Q: What does PBEsol give for SrTiPd2Al (I-4m2) (on the lattice of SrScPd2Al)?
A: The ρ0λ along c is 31.64 10⁻¹⁶ Ω m².

Task: estimate the TASK result for AgInSe2O8 (C2/m) (remark: doubtful).
Answer: hole eff. mass (directional harmonic avg.) 4.804 m_e

Task: estimate the PBEsol result for tetragonal Sc₂ZrAlC (P4/mmm).
Answer: bulk modulus B0 120 GPa

Task: estimate the PET-OMat-S (machine-learned potential) result for monoclinic TaTiGe₂ (P2/m).
Answer: ΔHf -0.3 eV/atom